First-principles data

Task: estimate the DFT-r2SCAN result for LiCuZnAl (space group F-43m).
Answer: bulk elastic modulus 92 GPa

Q: What does DFT-r2SCAN give for UB2C (space group R-3m)?
A: The bulk elastic modulus is 182 GPa.

Q: What does DFT-r2SCAN give for Sc7Pd40AlSn8 (space group I4/mmm)?
A: The bulk elastic modulus is 147 GPa.

Task: estimate the DFT-r2SCAN result for michenerite (BiPdTe).
Answer: bulk elastic modulus 80 GPa

Task: estimate the DFT-r2SCAN result for CeZr2N4 (space group Pnma).
Answer: bulk elastic modulus 187 GPa

Task: estimate the DFT-r2SCAN result for TiSeS (space group Imma).
Answer: bulk elastic modulus 50 GPa

Task: estimate the r2SCAN+rVV10 result for Mn4GaSe4S4 (space group F-43m).
Answer: bulk elastic modulus 53 GPa

Task: estimate the r2SCAN+U result for elpasolite Rb2NaFeF6.
Answer: bulk elastic modulus 48 GPa

Task: estimate the DFT-r2SCAN result for Lu2Ge2O7 (space group Pnma).
Answer: bulk elastic modulus 109 GPa

Task: estimate the DFT-r2SCAN result for CaNi4Ga (space group Cmmm).
Answer: bulk elastic modulus 135 GPa

Q: What does r2SCAN+rVV10 give for NiNb3F18 (space group P-1)?
A: The bulk elastic modulus is 23 GPa.

Task: estimate the r2SCAN+rVV10 result for Li2HgCl4 (space group Fd-3m).
Answer: bulk elastic modulus 36 GPa

Q: What does r2SCAN+rVV10 give for Sn2O2Br (space group I4/mmm)?
A: The bulk elastic modulus is 62 GPa.

Q: What does DFT-r2SCAN give for BaPaTaO6 (space group P312)?
A: The bulk elastic modulus is 86 GPa.

Q: What does r2SCAN+rVV10 give for SrC2-II?
A: The bulk elastic modulus is 50 GPa.

Task: estimate the DFT-r2SCAN result for Zn17Hf18N36 (space group P3m1).
Answer: bulk elastic modulus 191 GPa

Q: What does r2SCAN+rVV10 give for K2BiTeS (space group P-1)?
A: The bulk elastic modulus is 14 GPa.

Q: What does r2SCAN+rVV10 give for Zr3Cd2B4 (space group P-3m1)?
A: The bulk elastic modulus is 140 GPa.

Q: What does DFT-r2SCAN give for FeCo4ZnSi2 (space group P4/mmm)?
A: The bulk elastic modulus is 226 GPa.

Q: What does DFT-r2SCAN give for K5La4HO8 (space group P-1)?
A: The bulk elastic modulus is 59 GPa.

Task: estimate the DFT-r2SCAN result for BaLaPd6 (space group P4/mmm).
Answer: bulk elastic modulus 95 GPa

Q: What does DFT-r2SCAN give for Zr3TiN4 (space group R-3m)?
A: The bulk elastic modulus is 266 GPa.

Q: What does DFT-r2SCAN give for Ca4AlSi3 (space group P-1)?
A: The bulk elastic modulus is 52 GPa.

Task: estimate the DFT-r2SCAN result for ThMnCu4 (space group F-43m).
Answer: bulk elastic modulus 113 GPa